DFT-r2SCAN run on La3SnN (space group Pm-3m) finished: ρ = 6.83 g/cm^3, decomposition energy ΔE_d (compound minus competing phases) = -39 meV per atom, cohesive energy = 5.11 eV per atom, DOS(E_F) = 0.63 per eV per atom
r2SCAN+rVV10 run on BaCs₇SiAs₇S₁₆ (space group #1) finished: ρ = 3.71 g/cm^3, decomposition energy ΔE_d (compound minus competing phases) = 58 meV per atom, cohesive energy = 3.50 eV per atom
DFT-r2SCAN run on TiMnFeCo (space group F-43m) finished: ρ = 7.22 g/cm^3, decomposition energy ΔE_d (compound minus competing phases) = 111 meV per atom, cohesive energy = 4.49 eV per atom, DOS(E_F) = 0.79 per eV per atom
r2SCAN+rVV10 run on PdTeSe (space group #156) finished: ρ = 7.88 g/cm^3, decomposition energy ΔE_d (compound minus competing phases) = -4 meV per atom, cohesive energy = 3.56 eV per atom, DOS(E_F) = 0.43 per eV per atom
DFT-r2SCAN run on SnCd₂GeN₄ (space group #121) finished: ρ = 6.89 g/cm^3, decomposition energy ΔE_d (compound minus competing phases) = 132 meV per atom, cohesive energy = 3.48 eV per atom
DFT-r2SCAN run on orthorhombic Y2Mo3O12 (space group Pbcn) finished: ρ = 3.08 g/cm^3, decomposition energy ΔE_d (compound minus competing phases) = 8 meV per atom, cohesive energy = 6.20 eV per atom; vs expt.: Y2Mo3O12 (tetragonal, P-421m): density 4.79 g/cm³
DFT-r2SCAN run on ZrCuCsSe₂S (space group #63) finished: ρ = 5.12 g/cm^3, cohesive energy = 4.44 eV per atom
DFT-r2SCAN run on Zn₃MgO₄ (space group #8) finished: ρ = 4.99 g/cm^3, decomposition energy ΔE_d (compound minus competing phases) = 25 meV per atom, cohesive energy = 4.11 eV per atom
DFT-r2SCAN run on Mn₂AsTe (space group #33) finished: ρ = 4.72 g/cm^3, decomposition energy ΔE_d (compound minus competing phases) = 207 meV per atom, cohesive energy = 3.22 eV per atom, DOS(E_F) = 0.32 per eV per atom
DFT-r2SCAN run on CaCoB₂O₆ (space group #148) finished: ρ = 3.68 g/cm^3, cohesive energy = 5.91 eV per atom
r2SCAN+rVV10 run on NbSc₂Ba₅O₉Br₂ (space group #99) finished: ρ = 5.75 g/cm^3, decomposition energy ΔE_d (compound minus competing phases) = 35 meV per atom, cohesive energy = 6.12 eV per atom, DOS(E_F) = 0.11 per eV per atom
r2SCAN+rVV10 run on LaAcO₄ (space group #12) finished: ρ = 7.34 g/cm^3, decomposition energy ΔE_d (compound minus competing phases) = 7 meV per atom, cohesive energy = 6.38 eV per atom
r2SCAN+rVV10 run on HfPbGe₄O₁₂ (space group #12) finished: ρ = 7.65 g/cm^3, decomposition energy ΔE_d (compound minus competing phases) = 21 meV per atom, cohesive energy = 5.42 eV per atom
r2SCAN+rVV10 run on MgCdTe2 (space group Pna21) finished: ρ = 4.79 g/cm^3, decomposition energy ΔE_d (compound minus competing phases) = 4 meV per atom, cohesive energy = 2.81 eV per atom
DFT-r2SCAN run on CdTi₂N (space group #12) finished: ρ = 6.49 g/cm^3, cohesive energy = 4.91 eV per atom, DOS(E_F) = 0.372 per eV per atom
DFT-r2SCAN run on K₂Pb₂S₃O₁₂ (space group #199) finished: ρ = 4.25 g/cm^3, decomposition energy ΔE_d (compound minus competing phases) = 41 meV per atom, cohesive energy = 4.38 eV per atom
r2SCAN+rVV10 run on Ga₆Rb₃Ge₇As₄ (space group #216) finished: ρ = 5.16 g/cm^3, decomposition energy ΔE_d (compound minus competing phases) = 39 meV per atom, cohesive energy = 3.33 eV per atom, DOS(E_F) = 0.24 per eV per atom
DFT-r2SCAN run on Ba2Fe2OSe2F2 (space group I4/mmm) finished: ρ = 5.78 g/cm^3, decomposition energy ΔE_d (compound minus competing phases) = 31 meV per atom, cohesive energy = 4.88 eV per atom
r2SCAN+rVV10 run on Bi₃Au₂La₅Sb₂ (space group #164) finished: ρ = 8.66 g/cm^3, decomposition energy ΔE_d (compound minus competing phases) = 43 meV per atom, cohesive energy = 4.67 eV per atom, DOS(E_F) = 0.45 per eV per atom
DFT-r2SCAN run on Au₂Sc (space group #139) finished: ρ = 13.27 g/cm^3, cohesive energy = 4.50 eV per atom, DOS(E_F) = 0.34 per eV per atom
r2SCAN+rVV10 run on Hg2Cd2TeS3 (space group Cmm2) finished: ρ = 6.42 g/cm^3, decomposition energy ΔE_d (compound minus competing phases) = 71 meV per atom, cohesive energy = 2.41 eV per atom
r2SCAN+rVV10 run on rocksalt MgSe finished: ρ = 4.23 g/cm^3, decomposition energy ΔE_d (compound minus competing phases) = -720 meV per atom, cohesive energy = 3.73 eV per atom; vs expt.: density 4.2 g/cm³ (rock salt); MgSe (phase not stated): cohesive energy 662 kJ/mol (heats of formation)
DFT-r2SCAN run on La4CuAu2As8 (space group C2) finished: ρ = 7.54 g/cm^3, decomposition energy ΔE_d (compound minus competing phases) = 64 meV per atom, cohesive energy = 4.25 eV per atom, DOS(E_F) = 0.35 per eV per atom
DFT-r2SCAN run on SnRh₂Ac (space group #63) finished: ρ = 9.96 g/cm^3, decomposition energy ΔE_d (compound minus competing phases) = -14 meV per atom, cohesive energy = 5.13 eV per atom, DOS(E_F) = 0.53 per eV per atom